## β-trisilicon tetranitride [P6₃/m, No. 176], interstitial Pt, total spin moment of 0 μB in the +2 charge state and 1 μB in the +1 charge state
HSE06 hybrid DFT results
remark: the spin is unsure
configuration-coordinate difference ΔQ between the q = +2 and q = +1 equilibrium geometries: 1.65 amu^½ Å
maximum ionic displacement between the +2 and +1 charge states: 0.18 Å

## H_i near the a-Al₂O₃/a-InGa₃Zn₂O₈ interface, amorphous InGa₃Zn₂O₈ layer, 0.6 Å away from interface 1, bonded to 1 oxygen when the charge is +1 and to 1 zinc when it is -1
HSE06 hybrid DFT results
remark: one site in one model; one charge is only metastable; the glass itself may hold the carrier; this method missed its lab check; includes rebonding
configuration-coordinate difference ΔQ between the +1 and -1 charge states: 8.2 amu^½ Å

## wurtzite gallium mononitride [P6₃mc, No. 186], vacancy–Sc defect pair (V(N)–Sc(Ga)), total spin moment of 1 μB in the +2 charge state and 0 μB in the +1 charge state
r2SCAN meta-GGA results
remark: one charge would lose its carrier to a band
configuration-coordinate difference ΔQ between the q = +2 and q = +1 equilibrium geometries: 3.36 amu^½ Å
maximum ionic displacement between the +2 and +1 charge states: 0.25 Å

## 4H-carborundum [P6₃mc, No. 186], carbon divacancy (V(C)–V(C)), both on k sites of C, spin moment 1 μB in charge state +1 and 0 μB in charge state 0
r2SCAN meta-GGA results
configuration-coordinate difference ΔQ between the q = +1 and q = 0 equilibrium geometries: 1.24 amu^½ Å
maximum ionic displacement between the +1 and 0 charge states: 0.18 Å

## c-elemental silicon, F–Au defect pair (Fᵢ–Au(Si)), total spin moment of 0 μB in the +2 charge state and 1 μB in the +1 charge state
HSE06 hybrid DFT results
remark: it has rearranged away from the named sites
configuration-coordinate difference ΔQ between the q = +2 and q = +1 equilibrium geometries: 2.42 amu^½ Å
maximum ionic displacement between the +2 and +1 charge states: 0.15 Å

## α-quartz silicon(IV) oxide [P3₂21, No. 154], interstitial N, M_tot = 0 μ_B at q = -1, M_tot = 1 μ_B at q = -2, metastable state at q = -1
HISS results
remark: one charge is never the lowest (negative U)
configuration-coordinate difference ΔQ between the q = -1 and q = -2 equilibrium geometries: 7.07 amu^½ Å
maximum ionic displacement between the -1 and -2 charge states: 0.88 Å

## alpha-aluminium oxide, interstitial C, M_tot = 1 μ_B at q = +1, M_tot = 0 μ_B at q = 0, metastable state at q = 0
r2SCAN meta-GGA results
remark: one charge is never the lowest (negative U)
configuration-coordinate difference ΔQ between the q = +1 and q = 0 equilibrium geometries: 5.05 amu^½ Å
maximum ionic displacement between the +1 and 0 charge states: 0.98 Å

## diamond-cubic Ge [Fd-3m], N on Ge's site next to Si on Ge's site, net spin 1 μB at charge 0 and 0 μB at charge -1
DD-r²SCAN results
configuration-coordinate difference ΔQ between the q = 0 and q = -1 equilibrium geometries: 3.54 amu^½ Å
maximum ionic displacement between the 0 and -1 charge states: 0.29 Å

## monoclinic hafnium dioxide [P2₁/c, No. 14], interstitial Li, total spin moment of 1 μB in the 0 charge state and 0 μB in the -1 charge state
r2SCAN meta-GGA results
remark: one charge is never the lowest (negative U); one charge would lose its carrier to a band
configuration-coordinate difference ΔQ between the q = 0 and q = -1 equilibrium geometries: 2.30 amu^½ Å
maximum ionic displacement between the 0 and -1 charge states: 0.13 Å

## sinoite (disilicon dinitride oxide), Al-on-Si substitution, total spin moment of 1 μB in the 0 charge state and 0 μB in the -1 charge state
HISS results
configuration-coordinate difference ΔQ between the q = 0 and q = -1 equilibrium geometries: 1.33 amu^½ Å
maximum ionic displacement between the 0 and -1 charge states: 0.12 Å

## an N vacancy near the interface of Al2O3 on GaN(0001), 6.1 Å into the GaN from interface 2, the N face, (000-1), of GaN against Al2O3, at a site bonded to 4 Ga
HSE06 hybrid DFT results
remark: one site in one model; not converged with the cell's size; this method missed its lab check; includes rebonding
configuration-coordinate difference ΔQ between the +3 and +1 charge states: 8.9 amu^½ Å

## indium gallium zinc oxide [P2/m, No. 10], vacancy on the O sublattice, ordered cation arrangement, at the O site with 3 In and 1 Zn nearest neighbours, mean distance 2.12 Å, net magnetization 1 μB in charge state +1 and 0 μB in charge state 0, metastable structure in charge state 0
HSE06 hybrid DFT results
remark: one charge is never the lowest (negative U)
configuration-coordinate difference ΔQ between the q = +1 and q = 0 equilibrium geometries: 5.86 amu^½ Å
maximum ionic displacement between the +1 and 0 charge states: 0.61 Å

## near-interface oxygen vacancy in a-SiO₂/a-InGaZnO₄, structural model 2, layer: amorphous InGaZnO₄, distance from interface 1: 6.6 Å, bonded atoms: 3 Ga + 1 In
HSE06 hybrid DFT results
remark: one site in one model; the glass itself may hold the carrier; a nearby site is lower; a lower state of another sort isn't counted; a lower structure may be missing; this method missed its lab check; includes rebonding
configuration-coordinate difference ΔQ between the +2 and 0 charge states: 15.6 amu^½ Å

## zinc-blende SiGe [F-43m, No. 216], vacancy on the Si sublattice, chemically ordered alloy, total spin moment of 3 μ_B in the -1 charge state and 2 μ_B in the -2 charge state
r2SCAN meta-GGA results
remark: the spin is unsure
configuration-coordinate difference ΔQ between the q = -1 and q = -2 equilibrium geometries: 2.68 amu^½ Å
maximum ionic displacement between the -1 and -2 charge states: 0.13 Å

## an O vacancy near the interface of SiO2 on the polar faces of GaN, 0.7 Å into the amorphous SiO2 from interface 1, the Ga face, (0001), of GaN against SiO2, at a site bonded to 2 Ga + 1 Si
HSE06 hybrid DFT results
remark: one site in one model; this method missed its lab check; includes rebonding
configuration-coordinate difference ΔQ between the +2 and 0 charge states: 10.4 amu^½ Å

## an O vacancy near the interface of GeO2 on Ge(001), 2.5 Å into the amorphous GeO2 from interface 2, at a site bonded to 2 Ge
HSE06 hybrid DFT results
remark: one site in one model; one charge is only metastable; not converged with the cell's size; this method missed its lab check
configuration-coordinate difference ΔQ between the +2 and +1 charge states: 7.6 amu^½ Å

## HfZrO4 [Pc], Pt on Hf's site, net spin 0 μB at charge 0 and 1 μB at charge -1
DD-r²SCAN results
configuration-coordinate difference ΔQ between the q = 0 and q = -1 equilibrium geometries: 4.10 amu^½ Å
maximum ionic displacement between the 0 and -1 charge states: 0.48 Å

## H_i near the a-Al₂O₃/a-SiO₂ interface, amorphous SiO₂ layer, 3.6 Å away from interface 2, bonded to 1 oxygen when the charge is +1 and to 1 silicon when it is -1
HSE06 hybrid DFT results
remark: one site in one model; this method missed its lab check; includes rebonding
configuration-coordinate difference ΔQ between the +1 and -1 charge states: 8.3 amu^½ Å

## monoclinic gallia, interstitial C, total spin moment of 1 μB in the -1 charge state and 0 μB in the -2 charge state
HISS results
configuration-coordinate difference ΔQ between the q = -1 and q = -2 equilibrium geometries: 2.14 amu^½ Å
maximum ionic displacement between the -1 and -2 charge states: 0.14 Å

## zinc-blende ZnS, Sn-on-Zn substitution, total spin moment of 0 μB in the +2 charge state and 1 μB in the +1 charge state
DD-r²SCAN results
configuration-coordinate difference ΔQ between the q = +2 and q = +1 equilibrium geometries: 2.28 amu^½ Å
maximum ionic displacement between the +2 and +1 charge states: 0.15 Å